{"formula": "YNi₂Zn", "sg": "Fm3̄m, #225", "xc": "r²SCAN", "net spin moment [Bohr magnetons per atom]": 0.00}